Computed values

HSE12 predicts that rhodium lead arsenide (Rh2PbAs) (Pmc2_1, orthorhombic) has a calculated energy band gap of 0.00 eV.

r2SCAN+D3(BJ) gives V2Pt2S6TeSe (P1) (spins alternating (001) planes) a calculated energy band gap of 0.00 eV.

DFT (LDA) predicts that Ti2Co intermetallic (Fd-3m, cubic) has a calculated energy band gap of 0.00 eV. In the lab, it shows a band gap of 0 eV (a metal, no gap).

BEEF-vdW gives molybdenum silver oxide (Mo4Ag3O12) (Im-3, cubic) a calculated energy band gap of 0.00 eV.

hybrid DFT (HSE06) predicts that Ba2InAl (R3m) has a calculated energy band gap of 0.00 eV.

PBEsol+DMFT predicts that CoPd5 intermetallic (R32, rhombohedral) (-2% (0001) biaxial strain) has a calculated energy band gap of 0.00 eV.

hybrid DFT (HSE06) gives HfNb3In2 (P1) (-2% biaxial strain in the (001) plane) a calculated energy band gap of 0.00 eV.

HISS predicts that U2O2Te (I4/mmm, tetragonal) (remark: doubtful) has a calculated energy band gap of 0.00 eV.

DFT (LDA) gives Au2HgSiSe4 (I-42m, tetragonal) a calculated energy band gap of 0.00 eV.

HSEsol gives HfTi7O16 (P1) (+1% uniaxial strain along [001]) a calculated energy band gap of 3.87 eV.

hybrid DFT (HSE06) gives BaLaFeAsO6 (Cm, monoclinic) a calculated energy band gap of 2.12 eV.

DFT (PBEsol) predicts that Fe6Cu3PdNi2 intermetallic (P4/mmm, tetragonal) (-2.25% (001) biaxial strain) has a calculated energy band gap of 0.00 eV.

GW (G0W0@r2SCAN) predicts that V2MoO8 (Cmm2) (+2% biaxial strain in the (010) plane) has a calculated energy band gap of 2.13 eV.

DFT (r2SCAN) gives FeCoPt2 intermetallic (P4/mmm, tetragonal) (fixed MoCoPt2 cell) a calculated energy band gap of 0.00 eV.

DD-r2SCANH predicts that C18H12N4 (P-1, triclinic) (under 2 GPa) has a calculated energy band gap of 2.62 eV.

hybrid DFT (HSE06) gives copper bismuth telluride (Cu3BiTe4) (C2/m, monoclinic) a calculated energy band gap of 0.00 eV.